Simulation summary

In4AlPSb4 (R3m) / PET-MAD-S 1.6 (machine-learned potential) (remark: without LO-TO splitting) / highest zone-center phonon frequency 312 cm⁻¹
tantalum tungsten molybdenum phosphide (TaWMo₂P₄) (Amm2, orthorhombic) / r²SCAN / resistivity at 300 K 22.2 μΩ cm
scandium silicide (Sc₂Si) (P4/nmm, tetragonal) / r²SCAN / resistivity at 300 K 58.8 μΩ cm
Ga₂AlP₂As (I4̄m2, tetragonal) / GGA-PBEsol / lowest optical phonon at the zone centre (negative if imaginary) 80.87 cm⁻¹ / mean electronic relative permittivity 10.59 / long-wavelength refractive index (mean over directions) 3.255